Relaxed structures from a DFT study of these cases:
- a 2-atom Ru cluster on β-Si3N4(10-10) with 4.5 NH2 and 4.5 NH per nm²
- a single Ru adatom on β-Si3N4(10-10) with 4.5 NH2 and 4.5 NH per nm²
- a 3-atom Ru cluster on β-Si3N4(10-10) with 4.5 NH2 and 4.5 NH per nm²
- a 4-atom Ru cluster on β-Si3N4(10-10) with 4.5 NH2 and 4.5 NH per nm²
- a 5-atom Ru cluster on β-Si3N4(10-10) with 4.5 NH2 and 4.5 NH per nm²
- a 6-atom Ru cluster on β-Si3N4(10-10) with 4.5 NH2 and 4.5 NH per nm²

They can include metastable forms and reference structures, such as a clean host or a free molecule. Learned potentials proposed many of the starting structures, and made any amorphous part.

A slab (H30N54Ru2Si36), relaxed in r2SCAN+rVV10 with the first 48 atoms held:
122
Lattice="11.5584 0 0 -1.5723 11.451 0 0 0 27.6" pbc="T T F"
H 10.956 0.417 2
H 8.768 2.326 2
H 6.58 4.234 2
H 4.391 6.142 2
H 2.203 8.051 2
H 0.014 9.96 2
H 4.838 0.961 3.159
H 2.649 2.87 3.159
H 0.461 4.778 3.159
H 9.831 6.686 3.159
H 7.642 8.595 3.159
H 5.454 10.504 3.159
Si 10.872 0.317 3.477
Si 8.683 2.225 3.477
Si 6.495 4.134 3.477
Si 4.306 6.042 3.477
Si 2.118 7.951 3.477
Si -0.071 9.859 3.477
N 5.232 0.477 3.956
N 9.247 0.663 3.975
N 3.044 2.386 3.956
N 7.058 2.571 3.975
N 0.855 4.294 3.956
N 4.87 4.48 3.975
N 10.225 6.203 3.956
N 2.681 6.388 3.975
N 8.037 8.111 3.956
N 0.493 8.297 3.975
N 5.848 10.02 3.956
N 9.863 10.205 3.975
N 0.355 1.511 4.179
N 9.725 3.42 4.179
N 7.536 5.328 4.179
N 5.348 7.237 4.179
N 3.159 9.145 4.179
N 0.971 11.054 4.179
Si 1.998 1.186 4.629
Si -0.19 3.095 4.629
Si 9.18 5.004 4.629
Si 6.991 6.912 4.629
Si 4.803 8.82 4.629
Si 2.614 10.729 4.629
Si 6.138 1.516 4.997
Si 3.95 3.425 4.997
Si 1.761 5.333 4.997
Si -0.427 7.242 4.997
Si 8.943 9.15 4.997
Si 6.754 11.059 4.997
N 7.24 0.597 5.935
N 5.067 2.514 5.946
N 2.875 4.418 5.942
N 7.865 10.134 5.937
N 0.684 6.327 5.951
N 10.064 8.24 5.969
N 2.134 1.297 6.346
N 2.759 10.829 6.349
N -0.072 3.156 6.366
N 9.298 5.068 6.364
N 7.109 6.978 6.364
N 4.937 8.902 6.355
Si 3.233 0.356 7.286
Si 1.051 2.236 7.327
Si 10.417 4.143 7.317
Si 8.23 6.057 7.317
Si 6.039 7.973 7.309
Si 3.864 9.897 7.294
Si 7.357 0.728 7.653
Si 5.182 2.628 7.67
Si 2.989 4.522 7.663
Si 0.793 6.435 7.68
Si 10.166 8.358 7.715
Si 7.985 10.261 7.664
N 8.994 0.402 8.065
N 2.429 6.089 8.145
N 6.815 2.3 8.15
N 4.622 4.2 8.151
N 0.255 8.003 8.212
N 9.588 9.923 8.209
N 4.144 1.415 8.298
N 1.959 3.319 8.313
N -0.239 5.219 8.307
N 9.126 7.129 8.309
N 2.952 8.832 8.313
N 6.924 9.056 8.314
N 0.745 10.756 8.271
N 4.76 10.959 8.314
N 0.195 1.21 8.427
N 9.538 3.101 8.398
N 7.336 5.026 8.396
N 5.135 6.936 8.379
Si 10.102 1.498 8.796
Si 5.697 5.358 8.84
Si 3.488 7.271 8.804
Si 1.32 9.238 8.768
Si 7.904 3.442 8.861
H 4.499 0.964 9.13
H 2.336 2.849 9.127
H 0.121 4.77 9.139
H 7.362 8.579 9.098
H 5.216 10.453 9.065
Si -0.82 11.086 9.092
H 9.369 6.776 9.224
Ru 8.951 10.409 10.412
N 9.928 1.096 10.496
N 3.227 7.122 10.52
N 1.395 9.395 10.542
N 7.88 3.172 10.573
N 5.622 5.078 10.55
H 2.163 10.049 10.722
H 2.861 6.236 10.836
H 9.011 1.349 10.864
H 4.702 4.975 10.949
H 1.702 8.507 10.945
H 6.988 3.442 10.978
H 10.635 1.511 11.095
H 8.608 3.677 11.066
H 6.172 5.694 11.135
H 3.948 7.441 11.151
Ru -0.377 10.232 11.257
N 9.502 10.69 12.341
H 10.943 0.135 12.803
H 9.272 9.967 13.022

A slab (H30N54Ru2Si36, net moment 2 μB), relaxed in r2SCAN+rVV10 with the first 48 atoms held:
122
Lattice="11.5584 0 0 -1.5723 11.451 0 0 0 27.6" pbc="T T F"
H 10.956 0.417 2
H 8.768 2.326 2
H 6.58 4.234 2
H 4.391 6.142 2
H 2.203 8.051 2
H 0.014 9.96 2
H 4.838 0.961 3.159
H 2.649 2.87 3.159
H 0.461 4.778 3.159
H 9.831 6.686 3.159
H 7.642 8.595 3.159
H 5.454 10.504 3.159
Si 10.872 0.317 3.477
Si 8.683 2.225 3.477
Si 6.495 4.134 3.477
Si 4.306 6.042 3.477
Si 2.118 7.951 3.477
Si -0.071 9.859 3.477
N 5.232 0.477 3.956
N 9.247 0.663 3.975
N 3.044 2.386 3.956
N 7.058 2.571 3.975
N 0.855 4.294 3.956
N 4.87 4.48 3.975
N 10.225 6.203 3.956
N 2.681 6.388 3.975
N 8.037 8.111 3.956
N 0.493 8.297 3.975
N 5.848 10.02 3.956
N 9.863 10.205 3.975
N 0.355 1.511 4.179
N 9.725 3.42 4.179
N 7.536 5.328 4.179
N 5.348 7.237 4.179
N 3.159 9.145 4.179
N 0.971 11.054 4.179
Si 1.998 1.186 4.629
Si -0.19 3.095 4.629
Si 9.18 5.004 4.629
Si 6.991 6.912 4.629
Si 4.803 8.82 4.629
Si 2.614 10.729 4.629
Si 6.138 1.516 4.997
Si 3.95 3.425 4.997
Si 1.761 5.333 4.997
Si -0.427 7.242 4.997
Si 8.943 9.15 4.997
Si 6.754 11.059 4.997
N 2.872 4.407 5.941
N 0.683 6.319 5.934
N 10.074 8.244 5.941
N 7.865 10.134 5.946
N 7.254 0.596 5.952
N 5.065 2.508 5.952
N 2.106 1.274 6.354
N -0.072 3.187 6.363
N 9.316 5.12 6.367
N 7.1 7.011 6.365
N 4.906 8.908 6.354
N 2.717 10.81 6.352
Si 3.225 0.349 7.304
Si 1.046 2.259 7.313
Si 10.416 4.174 7.315
Si 8.218 6.071 7.308
Si 6.017 7.988 7.313
Si 3.832 9.886 7.31
Si 0.839 6.465 7.647
Si 7.365 0.732 7.681
Si 5.186 2.639 7.682
Si 3.003 4.54 7.663
Si 10.204 8.402 7.667
Si 7.982 10.284 7.667
N 2.456 6.117 8.094
N 0.296 8.042 8.114
N 9.619 9.965 8.121
N 9.002 0.398 8.164
N 6.819 2.306 8.167
N 4.629 4.218 8.158
N 4.13 1.43 8.285
N 1.932 3.354 8.3
N -0.244 5.272 8.317
N 9.114 7.188 8.313
N 6.971 9.037 8.3
N 4.762 10.956 8.282
N 0.156 1.232 8.395
N 9.521 3.135 8.366
N 7.319 5.043 8.36
N 5.132 6.969 8.4
N 2.955 8.858 8.382
N 0.751 10.776 8.36
Si 3.486 7.28 8.846
H 8.405 7.7 8.846
Si -0.861 11.096 8.842
Si 10.08 1.565 8.856
Si 7.894 3.477 8.866
Si 5.698 5.388 8.87
Si 1.342 9.247 8.955
H 0.203 4.779 9.085
H 2.196 2.985 9.203
H 6.59 9.214 9.22
H 4.211 1.175 9.26
H 4.58 10.929 9.275
Ru -0.96 7.017 9.939
N 3.305 6.902 10.518
N 10.034 1.324 10.57
N 7.862 3.233 10.569
N 5.678 5.142 10.574
N 1.371 9.329 10.644
N -0.95 10.901 10.603
H 2.355 6.699 10.819
H 9.101 1.483 10.939
H 9.717 11.283 10.94
H 6.954 3.463 10.963
H 4.784 5.391 10.984
H 10.653 1.948 11.079
H 8.564 3.762 11.076
H 6.416 5.626 11.073
H 2.034 8.743 11.131
Ru -0.5 8.871 11.096
H -0.202 11.424 11.059
H 3.776 7.465 11.214
H -0.024 7.093 11.467

A slab (H30N54Ru3Si36, net moment 2 μB), relaxed in r2SCAN+rVV10 with the first 48 atoms held:
123
Lattice="11.5584 0 0 -1.5723 11.451 0 0 0 27.6" pbc="T T F"
H 10.956 0.417 2
H 8.768 2.326 2
H 6.58 4.234 2
H 4.391 6.142 2
H 2.203 8.051 2
H 0.014 9.96 2
H 4.838 0.961 3.159
H 2.649 2.87 3.159
H 0.461 4.778 3.159
H 9.831 6.686 3.159
H 7.642 8.595 3.159
H 5.454 10.504 3.159
Si 10.872 0.317 3.477
Si 8.683 2.225 3.477
Si 6.495 4.134 3.477
Si 4.306 6.042 3.477
Si 2.118 7.951 3.477
Si -0.071 9.859 3.477
N 5.232 0.477 3.956
N 9.247 0.663 3.975
N 3.044 2.386 3.956
N 7.058 2.571 3.975
N 0.855 4.294 3.956
N 4.87 4.48 3.975
N 10.225 6.203 3.956
N 2.681 6.388 3.975
N 8.037 8.111 3.956
N 0.493 8.297 3.975
N 5.848 10.02 3.956
N 9.863 10.205 3.975
N 0.355 1.511 4.179
N 9.725 3.42 4.179
N 7.536 5.328 4.179
N 5.348 7.237 4.179
N 3.159 9.145 4.179
N 0.971 11.054 4.179
Si 1.998 1.186 4.629
Si -0.19 3.095 4.629
Si 9.18 5.004 4.629
Si 6.991 6.912 4.629
Si 4.803 8.82 4.629
Si 2.614 10.729 4.629
Si 6.138 1.516 4.997
Si 3.95 3.425 4.997
Si 1.761 5.333 4.997
Si -0.427 7.242 4.997
Si 8.943 9.15 4.997
Si 6.754 11.059 4.997
N 7.249 0.601 5.945
N 5.069 2.513 5.949
N 2.878 4.412 5.937
N 0.685 6.304 5.909
N 10.043 8.217 5.929
N 7.86 10.136 5.94
N 2.118 1.27 6.369
N -0.055 3.206 6.369
N 9.332 5.138 6.373
N 7.102 7.011 6.366
N 4.901 8.903 6.367
N 2.721 10.805 6.369
Si 3.248 0.363 7.332
Si 1.075 2.291 7.32
Si 10.45 4.218 7.325
Si 8.239 6.102 7.315
Si 6.053 8.02 7.324
Si 3.861 9.912 7.332
Si 3.042 4.575 7.649
Si 0.897 6.496 7.599
Si 10.208 8.441 7.644
Si 7.395 0.764 7.664
Si 5.213 2.668 7.673
Si 8.025 10.324 7.661
N 0.367 8.119 7.881
N 9.696 10.046 8.015
N 9.043 0.461 8.104
N 4.667 4.254 8.138
N 2.519 6.172 8.058
N 6.852 2.341 8.155
N 4.157 1.466 8.292
N 1.974 3.391 8.3
N -0.162 5.309 8.312
N 9.152 7.193 8.328
N 7.007 9.089 8.278
N 4.79 10.999 8.283
N 0.196 1.288 8.433
N 9.561 3.187 8.397
N 7.35 5.077 8.382
N 5.182 7.011 8.443
N 3 8.917 8.486
N 0.813 10.811 8.469
Si 10.109 1.597 8.837
Si 7.921 3.513 8.861
Si 5.728 5.413 8.879
Si 3.533 7.308 8.875
Si 1.331 9.206 8.881
Si -0.849 11.141 8.887
H 0.314 4.783 9.038
H 8.542 7.605 9.029
H 4.33 1.156 9.238
H 2.279 2.987 9.176
H 6.887 9.086 9.285
H 4.834 10.799 9.272
Ru -0.602 7.291 9.695
N 0.868 8.652 10.449
N 3.345 6.899 10.54
N 9.976 1.406 10.59
N 7.885 3.273 10.576
N 5.682 5.125 10.579
N -0.954 11.008 10.624
H 2.387 6.715 10.817
H 9.073 1.809 10.88
H 6.952 3.424 10.95
H 4.777 5.365 10.97
H 10.688 1.95 11.075
H 8.503 3.919 11.06
H 6.396 5.621 11.101
H 10.202 6.903 11.15
Ru -1.085 9.088 11.133
H 1.222 0.146 11.204
H 3.812 7.459 11.241
H 1.563 8.568 11.181
Ru 8.721 10.8 11.167
H 8.83 9.19 11.835

A slab (H30N54Ru4Si36, net moment 2 μB), relaxed in r2SCAN+rVV10 with the first 48 atoms held:
124
Lattice="11.5584 0 0 -1.5723 11.451 0 0 0 27.6" pbc="T T F"
H 10.956 0.417 2
H 8.768 2.326 2
H 6.58 4.234 2
H 4.391 6.142 2
H 2.203 8.051 2
H 0.014 9.96 2
H 4.838 0.961 3.159
H 2.649 2.87 3.159
H 0.461 4.778 3.159
H 9.831 6.686 3.159
H 7.642 8.595 3.159
H 5.454 10.504 3.159
Si 10.872 0.317 3.477
Si 8.683 2.225 3.477
Si 6.495 4.134 3.477
Si 4.306 6.042 3.477
Si 2.118 7.951 3.477
Si -0.071 9.859 3.477
N 5.232 0.477 3.956
N 9.247 0.663 3.975
N 3.044 2.386 3.956
N 7.058 2.571 3.975
N 0.855 4.294 3.956
N 4.87 4.48 3.975
N 10.225 6.203 3.956
N 2.681 6.388 3.975
N 8.037 8.111 3.956
N 0.493 8.297 3.975
N 5.848 10.02 3.956
N 9.863 10.205 3.975
N 0.355 1.511 4.179
N 9.725 3.42 4.179
N 7.536 5.328 4.179
N 5.348 7.237 4.179
N 3.159 9.145 4.179
N 0.971 11.054 4.179
Si 1.998 1.186 4.629
Si -0.19 3.095 4.629
Si 9.18 5.004 4.629
Si 6.991 6.912 4.629
Si 4.803 8.82 4.629
Si 2.614 10.729 4.629
Si 6.138 1.516 4.997
Si 3.95 3.425 4.997
Si 1.761 5.333 4.997
Si -0.427 7.242 4.997
Si 8.943 9.15 4.997
Si 6.754 11.059 4.997
N 7.246 0.598 5.938
N 5.069 2.507 5.937
N 2.877 4.4 5.909
N 0.676 6.318 5.936
N 10.053 8.232 5.947
N 7.861 10.133 5.938
N 2.152 1.312 6.362
N -0.029 3.24 6.369
N 9.293 5.087 6.375
N 7.088 6.975 6.371
N 4.908 8.887 6.37
N 2.735 10.812 6.37
Si 3.268 0.388 7.321
Si 1.106 2.333 7.311
Si 10.436 4.181 7.33
Si 8.241 6.092 7.334
Si 6.043 7.987 7.331
Si 3.865 9.902 7.332
Si 5.234 2.67 7.649
Si 3.095 4.598 7.596
Si 7.393 0.76 7.654
Si 0.834 6.536 7.659
Si 10.201 8.405 7.672
Si 7.992 10.292 7.66
N 2.551 6.211 7.889
N 9.035 0.438 8.078
N 6.861 2.344 8.132
N 4.713 4.266 8.059
N 0.304 8.134 8.073
N 9.63 9.986 8.129
N 4.167 1.489 8.297
N 2.032 3.425 8.312
N -0.218 5.284 8.34
N 9.188 7.166 8.29
N 6.956 9.082 8.284
N 4.775 11.008 8.287
N 0.227 1.306 8.37
N 9.569 3.141 8.417
N 0.817 10.841 8.439
N 7.388 5.08 8.467
N 5.193 6.99 8.489
N 3.001 8.897 8.465
Si 10.136 1.545 8.813
Si 7.936 3.475 8.893
Si 5.735 5.383 8.888
Si 3.525 7.293 8.875
Si 1.343 9.247 8.901
Si -0.819 11.18 8.902
H 10.712 5.703 9.02
H 2.481 2.906 9.06
H 4.435 1.107 9.194
H 4.984 10.678 9.219
H 9.017 7.209 9.289
H 7.099 8.823 9.252
Ru 1.583 5.391 9.729
N 3.081 6.718 10.443
Ru 9.374 10.363 10.403
N 10.089 1.016 10.49
N 5.568 4.955 10.548
N 7.939 3.122 10.582
N 1.302 9.146 10.643
H 9.162 1.121 10.897
H 4.619 4.779 10.855
H 7.049 3.307 11.029
H 10.743 1.493 11.102
H 8.671 3.591 11.104
H 2.02 9.703 11.117
H 0.854 4.948 11.151
H 6.079 5.473 11.25
H 3.775 6.649 11.179
Ru 1.19 7.24 11.168
Ru -0.47 9.09 11.559
H -0.192 7.486 12.249
N 9.517 10.185 12.424
H 8.707 9.733 12.845
H 9.796 10.926 13.058

A slab (H30N54Ru4Si36, net moment 4 μB), relaxed in r2SCAN+rVV10 with the first 48 atoms held:
124
Lattice="11.5584 0 0 -1.5723 11.451 0 0 0 27.6" pbc="T T F"
H 10.956 0.417 2
H 8.768 2.326 2
H 6.58 4.234 2
H 4.391 6.142 2
H 2.203 8.051 2
H 0.014 9.96 2
H 4.838 0.961 3.159
H 2.649 2.87 3.159
H 0.461 4.778 3.159
H 9.831 6.686 3.159
H 7.642 8.595 3.159
H 5.454 10.504 3.159
Si 10.872 0.317 3.477
Si 8.683 2.225 3.477
Si 6.495 4.134 3.477
Si 4.306 6.042 3.477
Si 2.118 7.951 3.477
Si -0.071 9.859 3.477
N 5.232 0.477 3.956
N 9.247 0.663 3.975
N 3.044 2.386 3.956
N 7.058 2.571 3.975
N 0.855 4.294 3.956
N 4.87 4.48 3.975
N 10.225 6.203 3.956
N 2.681 6.388 3.975
N 8.037 8.111 3.956
N 0.493 8.297 3.975
N 5.848 10.02 3.956
N 9.863 10.205 3.975
N 0.355 1.511 4.179
N 9.725 3.42 4.179
N 7.536 5.328 4.179
N 5.348 7.237 4.179
N 3.159 9.145 4.179
N 0.971 11.054 4.179
Si 1.998 1.186 4.629
Si -0.19 3.095 4.629
Si 9.18 5.004 4.629
Si 6.991 6.912 4.629
Si 4.803 8.82 4.629
Si 2.614 10.729 4.629
Si 6.138 1.516 4.997
Si 3.95 3.425 4.997
Si 1.761 5.333 4.997
Si -0.427 7.242 4.997
Si 8.943 9.15 4.997
Si 6.754 11.059 4.997
N 2.877 4.408 5.945
N 0.694 6.316 5.927
N 10.06 8.236 5.931
N 7.862 10.13 5.939
N 7.254 0.595 5.953
N 5.071 2.509 5.954
N 2.101 1.29 6.353
N -0.076 3.198 6.367
N 9.316 5.137 6.371
N 7.095 7.022 6.365
N 4.874 8.902 6.365
N 2.701 10.802 6.355
Si 3.209 0.348 7.3
Si 1.038 2.265 7.316
Si 10.409 4.186 7.317
Si 8.223 6.098 7.313
Si 6.007 7.994 7.311
Si 3.796 9.877 7.331
Si 0.871 6.492 7.638
Si 7.36 0.719 7.681
Si 5.197 2.626 7.684
Si 3.017 4.534 7.666
Si 10.217 8.412 7.652
Si 7.977 10.268 7.656
N 0.315 8.072 8.021
N 2.487 6.113 8.113
N 9.608 9.963 8.117
N 8.998 0.376 8.155
N 6.831 2.292 8.192
N 4.643 4.2 8.169
N 4.135 1.423 8.279
N 1.934 3.355 8.304
N 7.308 5.062 8.348
N -0.21 5.27 8.32
N 9.13 7.202 8.313
N 6.955 9.04 8.305
N 0.717 10.803 8.342
N 4.75 10.948 8.291
N 0.133 1.248 8.406
N 9.509 3.141 8.363
N 5.118 6.978 8.399
N 2.923 8.874 8.446
Si 10.044 1.569 8.842
Si 5.681 5.408 8.849
Si -0.883 11.106 8.825
Si 7.879 3.511 8.87
Si 3.469 7.314 8.856
H 0.313 4.711 8.991
H 8.484 7.654 8.956
Si 1.325 9.319 9.114
H 4.252 1.135 9.24
H 2.193 2.986 9.209
H 6.478 9.306 9.156
H 4.452 11.015 9.255
Ru -0.68 6.961 9.75
N 9.795 1.386 10.536
N 7.696 3.487 10.584
N 5.498 5.329 10.573
N 3.324 7.12 10.612
N -0.967 10.807 10.576
N 1.955 10.322 10.662
H 1.721 11.302 10.788
H 9.474 0.507 10.905
H 5.803 4.428 10.934
H 3.928 6.326 10.886
H 9.681 10.486 10.878
H 8.099 2.648 10.986
H 8.166 4.282 11.014
H 6.078 6.02 11.043
H 3.686 7.934 11.103
Ru 0.33 8.997 11.115
H 0.847 0.158 11.152
H 10.331 1.904 11.217
H 2.744 10.087 11.249
Ru 1.268 6.855 11.456
Ru 10.607 6.884 12.048

A slab (H30N54Ru4Si36, net moment 4 μB), relaxed in PBEsol with the first 48 atoms held:
124
Lattice="11.5584 0 0 -1.5723 11.451 0 0 0 27.6" pbc="T T F"
H 10.956 0.417 2
H 8.768 2.326 2
H 6.58 4.234 2
H 4.391 6.142 2
H 2.203 8.051 2
H 0.014 9.96 2
H 4.838 0.961 3.159
H 2.649 2.87 3.159
H 0.461 4.778 3.159
H 9.831 6.686 3.159
H 7.642 8.595 3.159
H 5.454 10.504 3.159
Si 10.872 0.317 3.477
Si 8.683 2.225 3.477
Si 6.495 4.134 3.477
Si 4.306 6.042 3.477
Si 2.118 7.951 3.477
Si -0.071 9.859 3.477
N 5.232 0.477 3.956
N 9.247 0.663 3.975
N 3.044 2.386 3.956
N 7.058 2.571 3.975
N 0.855 4.294 3.956
N 4.87 4.48 3.975
N 10.225 6.203 3.956
N 2.681 6.388 3.975
N 8.037 8.111 3.956
N 0.493 8.297 3.975
N 5.848 10.02 3.956
N 9.863 10.205 3.975
N 0.355 1.511 4.179
N 9.725 3.42 4.179
N 7.536 5.328 4.179
N 5.348 7.237 4.179
N 3.159 9.145 4.179
N 0.971 11.054 4.179
Si 1.998 1.186 4.629
Si -0.19 3.095 4.629
Si 9.18 5.004 4.629
Si 6.991 6.912 4.629
Si 4.803 8.82 4.629
Si 2.614 10.729 4.629
Si 6.138 1.516 4.997
Si 3.95 3.425 4.997
Si 1.761 5.333 4.997
Si -0.427 7.242 4.997
Si 8.943 9.15 4.997
Si 6.754 11.059 4.997
N 0.697 6.319 5.933
N 10.062 8.236 5.938
N 7.863 10.134 5.941
N 7.257 0.597 5.96
N 5.072 2.51 5.961
N 2.878 4.409 5.951
N 2.098 1.293 6.359
N -0.077 3.2 6.376
N 9.319 5.142 6.377
N 7.099 7.029 6.372
N 4.878 8.91 6.372
N 2.702 10.806 6.362
Si 3.213 0.359 7.311
Si 1.04 2.271 7.332
Si 10.416 4.199 7.331
Si 8.23 6.108 7.325
Si 6.017 8.005 7.324
Si 3.805 9.887 7.345
Si 0.885 6.51 7.649
Si 7.368 0.729 7.693
Si 5.204 2.636 7.695
Si 3.024 4.543 7.675
Si 10.228 8.425 7.667
Si 7.985 10.28 7.659
N 0.348 8.111 8.008
N 2.503 6.126 8.117
N 9.619 9.982 8.106
N 9.011 0.39 8.168
N 6.838 2.302 8.205
N 4.649 4.209 8.19
N 4.138 1.434 8.295
N 1.927 3.374 8.328
N -0.201 5.286 8.342
N 9.119 7.224 8.337
N 6.964 9.053 8.336
N 4.766 10.949 8.319
N 9.518 3.163 8.4
N 7.316 5.073 8.37
N 5.128 6.994 8.424
N 0.729 10.824 8.378
N 0.145 1.263 8.45
N 2.94 8.893 8.486
Si 10.048 1.586 8.876
Si 7.879 3.521 8.897
Si 5.688 5.422 8.875
Si 3.476 7.322 8.891
H 8.424 7.728 8.913
Si -0.881 11.111 8.854
H 0.368 4.7 8.972
Si 1.329 9.324 9.133
H 6.38 9.431 9.087
H 2.21 2.98 9.226
H 4.201 1.177 9.28
H 4.398 11.075 9.263
Ru -0.675 6.985 9.683
N 9.759 1.445 10.582
N 7.665 3.471 10.616
N 5.511 5.338 10.608
N 3.341 7.085 10.649
N -1.032 10.755 10.596
N 1.91 10.309 10.712
H 9.67 10.239 10.823
H 1.668 11.299 10.83
H 5.873 4.432 10.949
H 3.972 6.275 10.893
H 9.721 0.507 10.974
H 8.063 2.596 10.983
H 8.168 4.245 11.069
H 6.095 6.048 11.064
Ru 0.305 8.984 11.111
H 0.643 0.087 11.247
H 10.266 2.072 11.208
H 3.714 7.896 11.157
H 2.697 10.072 11.318
Ru 1.28 6.87 11.392
Ru -0.937 6.854 11.974

A slab (H30N54Ru4Si36, net moment 4 μB), relaxed in rev-vdW-DF2 with the first 48 atoms held:
124
Lattice="11.5584 0 0 -1.5723 11.451 0 0 0 27.6" pbc="T T F"
H 10.956 0.417 2
H 8.768 2.326 2
H 6.58 4.234 2
H 4.391 6.142 2
H 2.203 8.051 2
H 0.014 9.96 2
H 4.838 0.961 3.159
H 2.649 2.87 3.159
H 0.461 4.778 3.159
H 9.831 6.686 3.159
H 7.642 8.595 3.159
H 5.454 10.504 3.159
Si 10.872 0.317 3.477
Si 8.683 2.225 3.477
Si 6.495 4.134 3.477
Si 4.306 6.042 3.477
Si 2.118 7.951 3.477
Si -0.071 9.859 3.477
N 5.232 0.477 3.956
N 9.247 0.663 3.975
N 3.044 2.386 3.956
N 7.058 2.571 3.975
N 0.855 4.294 3.956
N 4.87 4.48 3.975
N 10.225 6.203 3.956
N 2.681 6.388 3.975
N 8.037 8.111 3.956
N 0.493 8.297 3.975
N 5.848 10.02 3.956
N 9.863 10.205 3.975
N 0.355 1.511 4.179
N 9.725 3.42 4.179
N 7.536 5.328 4.179
N 5.348 7.237 4.179
N 3.159 9.145 4.179
N 0.971 11.054 4.179
Si 1.998 1.186 4.629
Si -0.19 3.095 4.629
Si 9.18 5.004 4.629
Si 6.991 6.912 4.629
Si 4.803 8.82 4.629
Si 2.614 10.729 4.629
Si 6.138 1.516 4.997
Si 3.95 3.425 4.997
Si 1.761 5.333 4.997
Si -0.427 7.242 4.997
Si 8.943 9.15 4.997
Si 6.754 11.059 4.997
N 0.696 6.319 5.937
N 10.062 8.236 5.94
N 7.861 10.13 5.949
N 7.255 0.596 5.964
N 5.072 2.51 5.964
N 2.876 4.408 5.957
N 2.097 1.287 6.363
N -0.078 3.197 6.378
N 9.315 5.137 6.38
N 7.093 7.023 6.375
N 4.873 8.904 6.376
N 2.699 10.803 6.365
Si 3.212 0.354 7.322
Si 1.04 2.269 7.339
Si 10.413 4.195 7.338
Si 8.226 6.104 7.333
Si 6.01 8 7.332
Si 3.8 9.884 7.353
Si 7.369 0.73 7.702
Si 5.206 2.637 7.703
Si 3.025 4.546 7.686
Si 0.882 6.507 7.655
Si 10.227 8.422 7.669
Si 7.986 10.279 7.672
N 2.5 6.13 8.134
N 0.326 8.088 8.05
N 9.622 9.977 8.128
N 9.013 0.392 8.176
N 6.843 2.307 8.215
N 4.654 4.214 8.195
N 4.14 1.433 8.304
N 1.933 3.369 8.333
N 9.133 7.212 8.341
N 6.965 9.047 8.335
N 4.759 10.954 8.321
N 9.522 3.163 8.417
N 7.319 5.079 8.394
N -0.201 5.283 8.35
N 5.128 6.997 8.448
N 0.73 10.819 8.396
N 0.146 1.263 8.46
N 2.932 8.893 8.494
Si 10.05 1.585 8.893
Si 7.884 3.524 8.92
Si 5.688 5.422 8.9
Si 3.475 7.328 8.91
Si -0.878 11.113 8.873
H 0.344 4.705 9.003
H 8.465 7.684 8.964
Si 1.332 9.329 9.171
H 6.47 9.326 9.182
H 4.218 1.172 9.286
H 2.186 3.001 9.251
H 4.446 11.037 9.289
Ru -0.691 6.952 9.779
N 9.764 1.42 10.597
N 7.677 3.485 10.64
N 5.492 5.331 10.631
N -1.008 10.778 10.623
N 3.317 7.119 10.673
N 1.953 10.323 10.747
H 3.926 6.315 10.944
H 9.664 10.345 10.89
H 1.71 11.309 10.888
H 9.636 0.489 10.984
H 8.05 2.618 11.036
H 5.806 4.419 10.986
H 8.162 4.268 11.095
H 6.075 6.025 11.113
H 0.734 0.121 11.247
H 3.682 7.936 11.177
Ru 0.326 8.981 11.167
H 10.258 2.023 11.254
H 2.749 10.086 11.339
Ru 1.259 6.837 11.51
Ru 10.577 6.86 12.074
